First-principles data

KFeSiO₄ [#9], start: r²SCAN
functional: G0W0 from r2SCAN
QP gap E_g from r2SCAN-based G0W0: 5.24 eV
smallest same-spin direct gap from G0W0 on top of r²SCAN: 5.24 eV
exchange splitting of the conduction band minimum from G0W0 on top of r2SCAN: 0.00 eV
quasiparticle spin splitting of the VB edge in r²SCAN-based G_0W_0: 0.00 eV